{"compound": "α-cristobalite SiO2(101) surface with 4.9 single silanol groups per nm²", "system": "band of the Hf-O stretch of O bonded to C and Hf (mixed with the O-C stretch of CH3 bonded to O; 2 modes per cell) at the reacting site before the step O-Hf(OMe)3* → O-HfH(OMe)2* + H2C=O (earlier: Hf(OMe)4 monomer binds at O-H and loses OMe as MeOH), 1.6 nm² cell", "method": "DFT-PBEsol", "remark": "such values missed their lab check in r2SCAN+rVV10; less sure, as it couples to atoms that were held", "intensity-weighted band center in the harmonic approximation [cm⁻¹]": 487}